DFT results

harmonic transition-state theory on r2SCAN+rVV10//rev-vdW-DF2 predicts that HBr* → Br* + H* on Br-precovered Mo(110) (3.6 Br atoms/nm²) (cell cross-section 1.12 nm^2) (remark: the same calculation in rev-vdW-DF2 missed its lab check on clean surfaces' barriers; any barrier to entering the layer is left out; the saddle is mainly another motion than the bond's breaking) has a base-10 logarithm of the reaction probability per incident gas molecule at 300 °C, if not blocked by the layer of 0.0.
harmonic transition-state theory on RPBE//rev-vdW-DF2 predicts that the reaction Ru(EtCp)2* → Ru(EtCp)* + (EtCp)* on Ru(10-15) precovered with 1.2 (EtCp) per nm² (1.69 nm² cell) (remark: may be too fast, as any rise to the separated fragments isn't counted) has a base-10 logarithm of the reaction probability per incident gas molecule at 300 °C, if not blocked by the layer of -11.5.
harmonic transition-state theory on optB88-vdW//rev-vdW-DF2 gives the reaction Ir(EtCp)(cod)* → Ir(cyclo[CCH2CH2CHCHCH2CH2CH])(EtCp)* + H* on Ir(111) precovered with 5.0 O per nm² (1.61 nm² cell, cod: 1,5-cyclooctadiene) (remark: the same calculation in rev-vdW-DF2 missed its lab check on clean surfaces' barriers; the barrier may be too high, as the path starts above the reactants' lowest state; any barrier to entering the layer is left out; may be too fast, as any rise to the separated fragments isn't counted) a base-10 logarithm of the reaction probability per incident gas molecule at 300 °C, if not blocked by the layer of 0.0.
harmonic transition-state theory on r2SCAN+rVV10//rev-vdW-DF2 gives the reaction Rh(C2H4)2(Cp)* → Rh(C2H4)2* + (Cp)* on Rh(111) precovered with 12.7 H per nm² (1.57 nm² cell) (remark: the same calculation in rev-vdW-DF2 missed its lab check on clean surfaces' barriers; any barrier to entering the layer is left out; DFT didn't follow the whole path; the saddle is mainly another motion than the bond's breaking; the slab's lower magnetic state isn't used; may be too fast, as any rise to the separated fragments isn't counted) a base-10 logarithm of the reaction probability per incident gas molecule at 300 °C, if not blocked by the layer of 0.0.
harmonic transition-state theory on RPBE//rev-vdW-DF2 gives the reaction CoCp2* → Co(cyclo[CCHCHCHCH])(Cp)* + H* on Al/Co-terminated CoAl(110) a log10 of the reaction probability per gas-surface collision at 300 °C of -6.7.
harmonic transition-state theory on r2SCAN+rVV10//rev-vdW-DF2 predicts that the reaction AlH2Cl* → AlH2* + Cl* on Al/Ir-terminated IrAl(110) (remark: the same calculation in rev-vdW-DF2 missed its lab check on barriers) has a log10 of the reaction probability per gas-surface collision at 300 °C of 0.0.
harmonic transition-state theory on optB88-vdW//rev-vdW-DF2 predicts that the reaction SiH3N(CH3)2* → SiH2N(CH3)2* + H* on Co/Si-terminated CoSi(100) precovered with 1.3 iPr-amd per nm² (1.56 nm² cell, iPr-amd: N,N'-diisopropylacetamidinate) (remark: the same calculation in rev-vdW-DF2 missed its lab check on clean surfaces' barriers; may be too fast, as any rise to the separated fragments isn't counted) has a base-10 logarithm of the reaction probability per incident gas molecule at 300 °C, if not blocked by the layer of 0.0.
harmonic transition-state theory on r2SCAN+rVV10//rev-vdW-DF2 predicts that the reaction Al(CH3)3* → Al(CH3)2* + CH3* on Al/Ni-terminated NiAl(110) precovered with 3.7 (Cp) per nm² (cell cross-section 1.64 nm^2) (remark: the same calculation in rev-vdW-DF2 missed its lab check on clean surfaces' barriers; the barrier may be too high, as the path starts above the reactants' lowest state; the saddle has no imaginary mode on a rigid slab; the saddle is mainly another motion than the bond's breaking; may be too fast, as any rise to the separated fragments isn't counted) has a base-10 logarithm of the reaction probability per incident gas molecule at 300 °C, if not blocked by the layer of -12.7.